Calculated properties

At the r2SCAN meta-GGA level, the 11 non-hydroxyl O atoms (those within 4 Å of the defect) at interstitial H (charge -1; as a hydroxyl; nearest metals Zn at 2.4 Å, In at 2.6 Å, Ga at 2.6 Å, Ga at 2.6 Å and Zn at 2.7 Å) in non-crystalline In–Ga–Zn oxide with [In]:[Ga]:[Zn] = 1:3:6 (remark: not checked against measurements; a learned potential made the glass; metals trap two of the electrons, and in HSE06 such forms are almost never as stable as charge +1; without the cell's charged background, about 0.2 eV higher per unit of positive charge) shows a mean O 1s ΔBE (initial state, same atoms, defective minus defect-free) of -0.10 eV.

At the r2SCAN meta-GGA level, the 20 O atoms (those within 4 Å of the defect) at an O vacancy with one H 3.9 Å away (charge -1; as H on metal; the missing O was bonded to 2 In and 1 Zn; the metals nearest to the vacant site are Ga at 1.1 Å, Zn at 1.8 Å, Zn at 2.0 Å, In at 3.3 Å and Zn at 3.4 Å) in amorphous In-Ga-Zn oxide (In:Ga:Zn = 3:1:1) (remark: not checked against measurements; a learned potential made the glass; it may ionize in a larger cell; metals trap two of the electrons, and in HSE06 such forms are almost never as stable as charge +1; without the cell's charged background, about 0.2 eV higher per unit of positive charge) shows a mean O 1s ΔBE (initial state, same atoms, defective minus defect-free) of -0.09 eV.

According to r2SCAN meta-GGA, the 10 non-hydroxyl O atoms (those within 4 Å of the defect) at interstitial H (charge -1; as a hydroxyl; nearest metals Zn at 2.4 Å, Zn at 2.6 Å, In at 2.7 Å, In at 2.8 Å and In at 2.8 Å) in a-InZnO (In:Zn = 2:1) (remark: not checked against measurements; a learned potential made the glass; it may ionize in a larger cell; metals trap two of the electrons, and in HSE06 such forms are almost never as stable as charge +1; without the cell's charged background, about 0.2 eV higher per unit of positive charge) has a mean O 1s ΔBE (initial state, same atoms, defective minus defect-free) of 0.00 eV.

At the r2SCAN meta-GGA level, the 12 O atoms (those within 4 Å of the defect) at an O vacancy (charge 0; the missing O was bonded to 1 In and 2 Ga; nearest metals In at 1.6 Å, Ga at 1.7 Å, Ga at 2.2 Å, Zn at 3.4 Å and Zn at 3.5 Å) in non-crystalline In–Ga–Zn oxide with [In]:[Ga]:[Zn] = 2:1:1 (remark: not checked against measurements; a learned potential made the glass) shows a mean O 1s ΔBE (initial state, same atoms, defective minus defect-free) of 0.09 eV.

At the r2SCAN meta-GGA level, the 12 O atoms (those within 4 Å of the defect) at interstitial H (charge -1; as H on metal; nearest metals In at 1.8 Å, Ga at 1.9 Å, In at 2.5 Å, Zn at 2.6 Å and In at 3.2 Å) in amorphous In-Ga-Zn oxide (In:Ga:Zn = 2:3:1) (remark: not checked against measurements; a learned potential made the glass; usually not the lowest form at this charge; without the cell's charged background, about 0.2 eV higher per unit of positive charge) shows a mean O 1s ΔBE (initial state, same atoms, defective minus defect-free) of -0.02 eV.

According to r2SCAN meta-GGA, the 12 non-hydroxyl O atoms (those within 4 Å of the defect) at interstitial H (charge -1; as a hydroxyl; nearest metals Ga at 2.4 Å, Ga at 2.6 Å, Ga at 2.8 Å, Ga at 2.8 Å and Ga at 2.9 Å) in Ga2O3 (amorphous) (remark: not checked against measurements; a learned potential made the glass; metals trap two of the electrons; without the cell's charged background, about 0.2 eV higher per unit of positive charge) has a mean O 1s ΔBE (initial state, same atoms, defective minus defect-free) of -0.01 eV.

At the r2SCAN meta-GGA level, the 90 O atoms in non-crystalline In–Ga–Zn oxide with [In]:[Ga]:[Zn] = 2:1:3 (defect-free, quenched sample 4) (remark: not checked against measurements; a learned potential made the glass) shows an initial-state O 1s core-level shift (CLS) averaged over the 7 sites bonded to 1 In, 1 Ga and 1 Zn and referenced to the mean binding energy of all O sites of -0.01 eV, an initial-state O 1s core-level shift (CLS) averaged over the 9 sites bonded to 1 In, 1 Ga and 2 Zn and referenced to the mean binding energy of all O sites of 0.27 eV, an initial-state O 1s BE shift vs. the overall O mean, averaged over the 5 atoms with 1 In and 2 Zn nearest neighbors of -0.54 eV, an initial-state O 1s BE shift vs. the overall O mean, averaged over the 6 atoms with 1 In and 3 Zn nearest neighbors of -0.21 eV and a mean initial-state 1s binding energy of the 6 O atoms bound to 4 Zn minus that of all O atoms of -0.12 eV.

According to r2SCAN meta-GGA, the 13 O atoms (those within 4 Å of the defect) at an O vacancy holding one H (charge +1; as H on metal; the missing O was bonded to 2 In and 2 Ga; nearest metals Ga at 1.6 Å, In at 2.2 Å, In at 2.3 Å, Ga at 2.6 Å and Ga at 3.6 Å) in a-InGaO (In:Ga = 1:1) (remark: not checked against measurements; a learned potential made the glass; without the cell's charged background, about 0.2 eV higher per unit of positive charge) has a mean O 1s ΔBE (initial state, same atoms, defective minus defect-free) of 0.11 eV.

At the r2SCAN meta-GGA level, the 96 O atoms in a-GaZnO (Ga:Zn = 2:1) (defect-free, quenched sample 5) (remark: not checked against measurements; a learned potential made the glass) shows an initial-state O 1s BE shift vs. the overall O mean, averaged over the 47 atoms with 2 Ga and 1 Zn nearest neighbors of -0.03 eV, an initial-state O 1s BE shift vs. the overall O mean, averaged over the 9 atoms with 2 Ga and 2 Zn nearest neighbors of 0.16 eV, a mean initial-state 1s binding energy of the 19 O atoms bound to 3 Ga minus that of all O atoms of 0.19 eV, an initial-state O 1s BE shift vs. the overall O mean, averaged over the 7 atoms with 3 Ga and 1 Zn nearest neighbors of 0.10 eV, an initial-state O 1s BE shift vs. the overall O mean, averaged over the 10 atoms with 1 Ga and 2 Zn nearest neighbors of -0.42 eV and an initial-state O 1s BE shift vs. the overall O mean, averaged over the 3 atoms with 1 Ga and 3 Zn nearest neighbors of 0.08 eV.

According to r2SCAN meta-GGA, the 13 non-hydroxyl O atoms (those within 4 Å of the defect) at interstitial H (charge -1; as a hydroxyl; nearest metals Zn at 2.4 Å, Zn at 2.5 Å, Ga at 2.6 Å, Ga at 2.7 Å and Zn at 2.7 Å) in a-GaZnO (Ga:Zn = 1:1) (remark: not checked against measurements; a learned potential made the glass; metals trap two of the electrons; includes a lasting rearrangement of the glass; without the cell's charged background, about 0.2 eV higher per unit of positive charge) has a mean O 1s ΔBE (initial state, same atoms, defective minus defect-free) of -0.12 eV.

At the r2SCAN meta-GGA level, the 13 O atoms (those within 4 Å of the defect) at an O vacancy holding one H (charge +1; as H on metal; the missing O was bonded to 1 In and 2 Ga; nearest metals Ga at 1.9 Å, Ga at 2.1 Å, In at 2.2 Å, Ga at 3.6 Å and Ga at 3.6 Å) in amorphous In-Ga oxide (In:Ga = 1:5) (remark: not checked against measurements; a learned potential made the glass; without the cell's charged background, about 0.2 eV higher per unit of positive charge) shows a mean O 1s ΔBE (initial state, same atoms, defective minus defect-free) of 0.25 eV.

At the r2SCAN meta-GGA level, the 13 O atoms (those within 4 Å of the defect) at an O vacancy (charge 0; the missing O was bonded to 4 In; nearest metals In at 1.7 Å, In at 2.2 Å, In at 2.4 Å, In at 2.8 Å and In at 3.3 Å) in a-InGaO (In:Ga = 3:1) (remark: not checked against measurements; a learned potential made the glass; it may ionize in a larger cell) shows a mean O 1s ΔBE (initial state, same atoms, defective minus defect-free) of 0.07 eV.

At the r2SCAN meta-GGA level, the 84 O atoms in non-crystalline In–Ga–Zn oxide with [In]:[Ga]:[Zn] = 1:1:4 (defect-free, quenched sample 6) (remark: not checked against measurements; a learned potential made the glass) shows an initial-state O 1s BE shift vs. the overall O mean, averaged over the 3 atoms with 1 In and 2 Zn nearest neighbors of -0.31 eV, an initial-state O 1s BE shift vs. the overall O mean, averaged over the 12 atoms with 1 In and 3 Zn nearest neighbors of 0.02 eV and a mean initial-state 1s binding energy of the 11 O atoms bound to 4 Zn minus that of all O atoms of 0.02 eV.

According to PBEsol on HSE06 geometries, the model's 8 O atoms bonded to two Al and one In in the amorphous Al2O3 in a stack of amorphous Al2O3/amorphous In3GaZn2O8 heterostructure (remark: atoms' shifts narrowly missed their lab check; one small model of the interface) has a mean initial-state O 1s binding energy shift relative to the average in the amorphous Al2O3 interior of 0.02 eV, a minimum initial-state ΔBE(O 1s) vs. mean line in the a-Al2O3 interior of -0.39 eV and a highest initial-state O 1s binding energy shift with respect to the average inside the a-Al2O3 of 0.37 eV.

According to r2SCAN meta-GGA, the 14 O atoms (those within 4 Å of the defect) at an O vacancy (charge 0; the missing O was bonded to 1 In and 2 Ga; nearest metals In at 1.5 Å, Ga at 1.9 Å, In at 3.2 Å, Ga at 3.2 Å and Ga at 3.4 Å) in a-InGaO (In:Ga = 2:1) (remark: not checked against measurements; a learned potential made the glass; includes a lasting rearrangement of the glass) has a mean O 1s ΔBE (initial state, same atoms, defective minus defect-free) of -0.08 eV.

At the r2SCAN meta-GGA level, the 15 O atoms (those within 4 Å of the defect) at an O vacancy holding one H (charge +1; as H on metal; the missing O was bonded to 1 In and 2 Zn; nearest metals Zn at 1.9 Å, In at 1.9 Å, Zn at 1.9 Å, Ga at 3.5 Å and Ga at 3.7 Å) in non-crystalline In–Ga–Zn oxide with [In]:[Ga]:[Zn] = 1:2:1 (remark: not checked against measurements; a learned potential made the glass; includes a lasting rearrangement of the glass; without the cell's charged background, about 0.2 eV higher per unit of positive charge) shows a mean O 1s ΔBE (initial state, same atoms, defective minus defect-free) of 0.10 eV.

At the r2SCAN meta-GGA level, the 14 O atoms (those within 4 Å of the defect) at interstitial H (charge -1; as H on metal; nearest metals In at 1.8 Å, Zn at 2.5 Å, Ga at 2.9 Å, In at 3.1 Å and Ga at 3.1 Å) in amorphous InGaZnO4 (cooled at 3 K/ps) (remark: not checked against measurements; a learned potential made the glass; usually not the lowest form at this charge; includes a lasting rearrangement of the glass; without the cell's charged background, about 0.2 eV higher per unit of positive charge) shows a mean O 1s ΔBE (initial state, same atoms, defective minus defect-free) of -0.21 eV.

At the r2SCAN meta-GGA level, the 18 O atoms (those within 4 Å of the defect) at an O vacancy holding one H (charge -1; as H on metal; the missing O was bonded to 1 In and 2 Ga; nearest metals In at 1.8 Å, Ga at 1.8 Å, Ga at 2.4 Å, Ga at 3.2 Å and Ga at 3.3 Å) in non-crystalline In–Ga–Zn oxide with [In]:[Ga]:[Zn] = 1:4:1 (remark: not checked against measurements; a learned potential made the glass; metals trap two of the electrons, and in HSE06 such forms are almost never as stable as charge +1; without the cell's charged background, about 0.2 eV higher per unit of positive charge) shows a mean O 1s ΔBE (initial state, same atoms, defective minus defect-free) of -0.06 eV.

According to r2SCAN meta-GGA, the 11 O atoms (those within 4 Å of the defect) at an O vacancy (charge +2; the missing O was bonded to 1 In and 3 Zn; nearest metals Zn at 2.2 Å, In at 2.3 Å, Zn at 2.3 Å, Zn at 2.5 Å and Zn at 3.3 Å) in amorphous In-Zn oxide (In:Zn = 1:5) (remark: not checked against measurements; a learned potential made the glass; without the cell's charged background, about 0.2 eV higher per unit of positive charge) has a mean O 1s ΔBE (initial state, same atoms, defective minus defect-free) of 0.17 eV.

According to r2SCAN meta-GGA, the 9 non-hydroxyl O atoms (those within 4 Å of the defect) at interstitial H (charge -1; as a hydroxyl; nearest metals Ga at 2.4 Å, Ga at 2.4 Å, Ga at 2.5 Å, In at 2.6 Å and Ga at 3.1 Å) in amorphous In-Ga oxide (In:Ga = 1:2) (remark: not checked against measurements; a learned potential made the glass; metals trap two of the electrons, and in HSE06 such forms are almost never as stable as charge +1; includes a lasting rearrangement of the glass; without the cell's charged background, about 0.2 eV higher per unit of positive charge) has a mean O 1s ΔBE (initial state, same atoms, defective minus defect-free) of -0.11 eV.

At the r2SCAN meta-GGA level, the 11 O atoms (those within 4 Å of the defect) at interstitial H (charge -1; as H on metal; nearest metals Ga at 1.6 Å, Ga at 2.4 Å, Zn at 3.0 Å, Zn at 3.2 Å and Zn at 3.3 Å) in amorphous Ga-Zn oxide (Ga:Zn = 1:2) (remark: not checked against measurements; a learned potential made the glass; usually not the lowest form at this charge; includes a lasting rearrangement of the glass; without the cell's charged background, about 0.2 eV higher per unit of positive charge) shows a mean O 1s ΔBE (initial state, same atoms, defective minus defect-free) of -0.01 eV.